[GGA-PBEsol] GeSi5N8 [Pm, no. 6], -1% biaxial strain in the (001) plane: unit-cell edge length a = 7.601 Å, lattice parameter b = 2.909 Å, c-axis lattice parameter = 7.727 Å, mass density = 3.625 g/cc, mean nearest-neighbor separation = 1.736 Å, shortest Ge–neighbor distance in the first coordination shell = 1.795 Å
[GGA-PBE] wurtzite GaSb [P63mc], -1% uniaxial strain along [0001]: unit-cell edge length a = 4.390 Å, c-axis lattice parameter = 7.148 Å, mass density = 5.331 g/cc, mean nearest-neighbor separation = 2.685 Å, shortest Ga–neighbor distance in the first coordination shell = 2.685 Å, first-shell Ga bond distance (max.) = 2.686 Å [experiment: unstrained GaSb (cubic, F-43m): density = 5.61 g/cm³]
[GGA-PBEsol] α-W2C [P-3m1, no. 164], -0.8% biaxial strain in the (0001) plane: unit-cell edge length a = 3.008 Å, c-axis lattice parameter = 4.684 Å, mass density = 17.18 g/cc, mean nearest-neighbor separation = 2.110 Å, shortest W–neighbor distance in the first coordination shell = 2.110 Å, first-shell W bond distance (max.) = 2.110 Å [experiment: unstrained W2C (CdI2 type, P-3m1): a = 2.994, c = 4.724 Å; unstrained W2C (Mo2C type, P-3m1): density = 17.34 g/cm³ (x-ray)]
[GGA-PBEsol] In2Ga3YN6 [P3m1, no. 156], -0.75% biaxial strain in the (0001) plane: unit-cell edge length a = 3.368 Å, c-axis lattice parameter = 16.66 Å, mass density = 6.206 g/cc, mean nearest-neighbor separation = 1.999 Å, shortest Y–neighbor distance in the first coordination shell = 2.142 Å, first-shell Y bond distance (max.) = 2.288 Å